Simulation summary

[DFT-HSE06] Al₂Y₆N(111) surface (Fm3̄m), film thickness 5.5 Å: density of states within about 0.2 eV of the Fermi level = 1.060 states/eV per atom
[DFT-HSE06] In2GaBP4 (Pm), neutral In vacancy (site 2 of 2), 32-atom cell: computed widest gap near the Fermi level = 0.599 eV, computed gap between filled and empty levels = 0.000 eV